According to CCSD(T)//ωB97X-D3(BJ), the electron-induced loss of a singly charged hydrogen cation from gas-phase Si₃H₈ leaving neutral SiH(SiH₃)₂ and 2 free electrons (remark: not checked against measurements) has a thermochemical reaction threshold ΔE(0 K) of 17.27 eV. At the r²SCAN-D4//ωB97X-D3(BJ) level, the gas-phase dissociative ionization e⁻ + IrCp(PF3) → Ir(PF3)⁺ + Cp + 2 e⁻ (remark: not checked against measurements; a ground state's spin is unsure) shows a thermochemical reaction threshold ΔE(0 K) of 11.59 eV. At the ωB97M-V//ωB97X-D3(BJ) level, the gas-phase dissociative ionization e⁻ + norbornadiene → C7H7 (SMILES C1=CC2C=C[C]1C2) + H⁺ + 2 e⁻ (parent molecule: bicyclo[2.2.1]hepta-2,5-diene) shows a thermochemical reaction threshold ΔE(0 K) of 18.12 eV. According to r²SCAN-D4//ωB97X-D3(BJ), the electron-induced heterolytic cleavage ZrOI₂ → ZrI₂⁺ + O⁻ in the gas phase (remark: not checked against measurements) has a thermochemical reaction threshold ΔE(0 K) of 13.08 eV.